Calculated properties

Q: What does RPBE//r²SCAN+rVV10 give for the etch step HBr(g) → Br (on 1 Zr) + H (on 1 N) (HBr splitting its H-Br bond, starting over Zr and N) on bare ZrN(100) (1.36 nm² cell) (remark: not checked against measurements)?
A: The product energy with respect to the separated reactants is -1.39 eV.